DFT results

compound; symmetry; system; functional; remark; result
Sc2S2Te; Immm, No. 71; +3% biaxial strain in the (100) plane; r²SCAN; -; "strain energy 16.02 meV atom⁻¹; avg. in-plane stress (+ = tension) 3.298 GPa"
damiaoite (PtIn2); -; +2.4% biaxial strain in the (111) plane; r2SCAN-L; doubtful; strain energy 7.468 meV atom⁻¹
GaAlN2; R3m; -1% biaxial strain in the (10-10) plane; GGA-PBEsol; -; "strain energy 2.749 meV atom⁻¹; avg. in-plane stress (+ = tension) -4.071 GPa"
corundum-type indium sulfide; -; +4.5% shear strain between [0001] and [1-100]; r2SCAN+rVV10; -; "strain energy 3.203 meV atom⁻¹; shear component of the stress tensor 1.026 GPa"